[r2SCAN] tetragonal Fe-V-Al compound Fe2VAl (space group P4/mmm): formation energy from the elements = -0.24 eV per atom
[r2SCAN] cubic silver sulfide (space group Fd-3m): formation energy from the elements = 0.01 eV per atom [observed: Ag2S (P21/c): formation enthalpy = -32.6 kJ/mol]
[r2SCAN] orthorhombic CuAsSe (space group Pbcn): formation energy from the elements = -0.17 eV per atom
[r2SCAN] tetragonal Mn-Pd compound Mn2Pd (space group I4/mmm): formation energy from the elements = -0.34 eV per atom
[r²SCAN+rVV10] triclinic Zr3Ti3Mo4Te3Se7S10 (space group P1): formation energy from the elements = -1.20 eV per atom
[r2SCAN] rhombohedral BeGaAlO4 (beryllium gallium aluminum oxide) (space group R-3): formation energy from the elements = -2.75 eV per atom
[r2SCAN] tetragonal Ta3Si (tantalum silicide) (space group I-4): formation energy from the elements = -0.46 eV per atom [observed: Ta3Si (P42/n): formation enthalpy = -36.9 kcal/mol (298 K)]
[r²SCAN+U] orthorhombic TiRuCl6 (titanium ruthenium chloride) (space group Fdd2): formation energy from the elements = -1.32 eV per atom